First-principles data

Task: estimate the PBE result for GeSi4C5 (P3m1).
Answer: orientationally averaged effective hole mass (harmonic average) 0.559 m_0

Task: estimate the TPSS result for Zn$_4$SeTe$_3$ (R3m, rhombohedral).
Answer: orientationally averaged effective hole mass (harmonic average) 0.218 m_0

Q: What does AM05 give for InGaAlP3 (P3m1)?
A: The orientationally averaged effective hole mass (harmonic average) is 0.246 m_0.

Q: What does PBEsol give for NaBr$_2$Cl (P4/mmm, tetragonal)?
A: The orientationally averaged effective hole mass (harmonic average) is 1.605 m_0.

Q: What does PBE give for Al$_3$GaZn$_6$O$_{12}$ (Cm, monoclinic)?
A: The orientationally averaged effective hole mass (harmonic average) is 1.152 m_0.

Task: estimate the PBE result for SiGeO$_4$ (P1, triclinic) (at 4 GPa).
Answer: orientationally averaged effective hole mass (harmonic average) 2.340 m_0

Task: estimate the vdW-DF result for NbLiCl$_6$ (R$\bar{3}$, rhombohedral) (-2.4% uniaxial strain along [0001], other dimensions held).
Answer: orientationally averaged effective hole mass (harmonic average) 1.280 m_0, E(ε) − E(0) 1.853 meV per atom and longitudinal stress in uniaxial tension (+) or compression (−) -1.024 GPa

Task: estimate the GFN1-xTB (tight binding) result for Ti$_3$HfO$_8$ (Cmmm, orthorhombic) (+2% uniaxial strain along [100]).
Answer: orientationally averaged effective hole mass (harmonic average) 0.836 m_0, E(ε) − E(0) 2.824 meV per atom and longitudinal stress in uniaxial tension (+) or compression (−) 4.616 GPa

Q: What does PBE give for Ge2SiN4 (Cc) (-3% biaxial strain in the (010) plane) (remark: doubtful)?
A: The orientationally averaged effective hole mass (harmonic average) is 1.213 m_0.

Q: What does r2SCAN+D3(BJ) give for Sn$_5$MgO$_6$ (P4mm, tetragonal) (+0.8% biaxial strain in the (001) plane)?
A: The orientationally averaged effective hole mass (harmonic average) is 1.278 m_0, the E(ε) − E(0) is 1.163 meV per atom and the average in-plane stress (tensile positive) is 1.507 GPa.

Task: estimate the PBE result for Na2HgO2 (I4/mmm) (+2.4% biaxial strain in the (001) plane) (remark: doubtful).
Answer: orientationally averaged effective hole mass (harmonic average) 1.973 m_0

Q: What does r²SCAN give for Pd$_3$P$_2$S$_8$ (P$\bar{3}$m1, trigonal) (-0.5% biaxial strain in the (0001) plane)?
A: The orientationally averaged effective hole mass (harmonic average) is 1.206 m_0.

Task: estimate the vdW-DF result for GeSi$_2$N$_4$ (P2$_1$/m, monoclinic).
Answer: orientationally averaged effective hole mass (harmonic average) 1.134 m_0

Q: What does PBEsol give for AlB$_3$N$_4$ (Pm, monoclinic) (+1.8% shear strain between [100] and [010]) (remark: doubtful)?
A: The orientationally averaged effective hole mass (harmonic average) is 0.946 m_0.

Task: estimate the PBE result for β-quartz SiO$_2$ (at 10 GPa) (remark: doubtful).
Answer: orientationally averaged effective hole mass (harmonic average) 2.341 m_0

Q: What does optB88-vdW give for a sheet of PbI2?
A: The orientationally averaged effective hole mass (harmonic average) is 1.274 m_0 and the mean in-plane stiffness (2D Young's modulus) is 14.19 N/m.